Calculated properties

Within HSE06, intermetallic Ta2V3 (Fmmm) (pressure: 12 GPa) is found to have a lowest zone-centre optic mode frequency (negative when imaginary) of 59.93 cm^-1.
Within r2SCAN, intermetallic BaAuSn (P63/mmc) (under biaxial strain of +1.5% in the (11-20) plane) is found to have a lowest zone-centre optic mode frequency (negative when imaginary) of 36.16 cm^-1.
intermetallic Zr2In (I4/mmm) was studied in LDA, where its lowest zone-centre optic mode frequency (negative when imaginary) equals 104.9 cm^-1.
Within HSE06, Ag2CdHfS2Te2 (Fmm2) is found to have a lowest zone-centre optic mode frequency (negative when imaginary) of 33.66 cm^-1.
Within r2SCAN, BaSrMgB2S6 (Cm) (-2% biaxial strain in the (100) plane) is found to have a lowest zone-centre optic mode frequency (negative when imaginary) of -51.76 cm^-1, an ε∞ (isotropic average) of 4.747 and a long-wavelength refractive index n∞ averaged over polarisation directions of 2.179.
Within HSE12, intermetallic TaRh (P4/mmm) is found to have a lowest zone-centre optic mode frequency (negative when imaginary) of 139.3 cm^-1.
Within HSE06, VNbMoP3 (vanadium niobium molybdenum phosphide) (R3) (under biaxial strain of +1.6% in the (0001) plane) is found to have a lowest zone-centre optic mode frequency (negative when imaginary) of 204.7 cm^-1.
Na2SrPbCl6 (sodium strontium lead chloride) (R3) was studied in PBEsol, where its lowest zone-centre optic mode frequency (negative when imaginary) equals 60.27 cm^-1, its ε∞ (isotropic average) equals 3.062, its long-wavelength refractive index n∞ averaged over polarisation directions equals 1.750 and its birefringence (ne − no) equals -0.012.
ZrPt3Si2 (zirconium platinum silicide) (P6/mmm) (fixed ZrCo3Si2 cell) was studied in HISS, where its lowest zone-centre optic mode frequency (negative when imaginary) equals -79.73 cm^-1.
Y2NBi (P4/nmm) (under biaxial strain of +2% in the (110) plane) was studied in PBEsol, where its lowest zone-centre optic mode frequency (negative when imaginary) equals 46.56 cm^-1.
Within SevenNet-0 (machine-learned potential), CuGeF6 (P-1) is found to have a lowest zone-centre optic mode frequency (negative when imaginary) of 79.63 cm^-1.
Within PET-OMat-S (machine-learned potential), MoP (molybdenum phosphide) (P-6m2) ((11-20) biaxial strain, ε∥ = +3%, ε⊥ = 0) is found to have a lowest zone-centre optic mode frequency (negative when imaginary) of 309.1 cm^-1.